## Zr2Y2O2N2I3F (space group P-3m1)
r2SCAN+rVV10 results
formation enthalpy: -2.62 eV/atom

## zinc palladium scandium fluoride (ZnPdScF7) (space group P2_1/c)
r²SCAN results
formation enthalpy: -2.87 eV/atom

## scandium indium nitride (Sc2In2N3) (space group P-3m1)
r²SCAN results
formation enthalpy: -0.88 eV/atom

## bismuth sulfide (Bi2S5) (space group P2_1)
r2SCAN+rVV10 results
formation enthalpy: -0.30 eV/atom

## Bi2SnO4 (space group P21/c)
r2SCAN+rVV10 results
formation enthalpy: -1.17 eV/atom

## gallium carbide (Ga7C) (space group P2/m)
r²SCAN results
formation enthalpy: 0.05 eV/atom

## BiGaO2 (space group P-1)
r2SCAN+rVV10 results
formation enthalpy: -1.54 eV/atom

## scandium silver carbide (ScAgC) (space group Ama2)
r²SCAN results
formation enthalpy: -0.37 eV/atom

## SnNiSb2S6 (space group Pmn2_1)
r2SCAN+rVV10 results
formation enthalpy: -0.40 eV/atom

## KBC2O6 (space group C2)
r²SCAN results
formation enthalpy: -1.84 eV/atom

## silver zinc cobalt sulfide (Ag2ZnCoS3) (space group P1)
r2SCAN+rVV10 results
formation enthalpy: -0.39 eV/atom

## scandium titanium nitride (ScTi3N5) (space group Cmcm)
r²SCAN results
formation enthalpy: -1.78 eV/atom

## magnesium scandium aluminum nitride (Mg3ScAlN4) (space group P6_3mc)
r²SCAN results
formation enthalpy: -1.04 eV/atom

## niobium copper boride (Nb2Cu2B) (space group P4/m)
r²SCAN results
formation enthalpy: -0.26 eV/atom

## Co2GeO5 (space group C2/c)
r2SCAN+U results
formation enthalpy: -1.38 eV/atom

## HfZr4C4 (space group P-1)
r²SCAN results
formation enthalpy: -0.97 eV/atom